DFT results

| Formula | Case | Method | Remark | q$_{Bader}$(attacked Sr) [e] | net Bader charge on the departing O [e] |
|---|---|---|---|---|---|
| vitreous SrTiO$_{3}$ | reaction Sr-O + H2 → Sr-H + H-O of one molecule with one Sr-O bond, typical site, 2.36 Å Sr–O bond between the attacked Sr (bonded to 8 O) and the leaving O (bonded to 1 Ti and 3 Sr, at 102°, 110° and 118° to the bond), molecule absent | r²SCAN+rVV10 | a learned potential made the glass | 1.62 | -1.28 |